Crystal & Space group & Theory & Formation energy from the elements [eV atom⁻¹] \\
\hline
Ta2Ni3PdAu2 & I212121 & DFT-r2SCAN & -0.19 \\